DFT (r2SCAN) run on Al3In5N8 in Cm finished: average distance d_avg from Al to the 4 nearest atoms = 1.933 Å
DFT (r2SCAN) run on Al2GaInP4 in Pmm2 finished: average distance d_avg from Al to the 4 nearest atoms = 2.379 Å
DFT (r2SCAN) run on Al3GaGe2O8 in P1 finished: average distance d_avg from Al to the 4 nearest atoms = 1.764 Å
DFT (r2SCAN) run on Al2Ga2PSb3 in Cmm2 finished: average distance d_avg from Al to the 4 nearest atoms = 2.594 Å
DFT (r2SCAN) run on In3Al2GaP5Bi in Cm finished: average distance d_avg from Al to the 4 nearest atoms = 2.462 Å, average distance d_avg from Ga to the 4 nearest atoms = 2.496 Å
r2SCAN+D3(BJ) run on InAl3TeSe3 in Cm finished: average distance d_avg from Al to the 4 nearest atoms = 2.519 Å
DFT (r2SCAN) run on Al3As3Ga2Sb2 in Cm finished: average distance d_avg from Al to the 4 nearest atoms = 2.529 Å, average distance d_avg from Ga to the 4 nearest atoms = 2.560 Å
DFT (r2SCAN) run on Al2Ca3GaNbO14Si2 in C2 finished: average distance d_avg from Al to the 4 nearest atoms = 1.771 Å, average distance d_avg from Ga to the 4 nearest atoms = 1.843 Å
DFT (r2SCAN) run on Al2Li2S3Se in C2 finished: average distance d_avg from Al to the 4 nearest atoms = 2.293 Å
DFT (r2SCAN) run on Al4GeO8 in C2/m finished: average distance d_avg from Al to the 4 nearest atoms = 1.826 Å
DFT (r2SCAN) run on Al5Sb2As3 in Cm finished: average distance d_avg from Al to the 4 nearest atoms = 2.547 Å
DFT (r2SCAN) run on Al2InP2Sb in Cm finished: average distance d_avg from Al to the 4 nearest atoms = 2.492 Å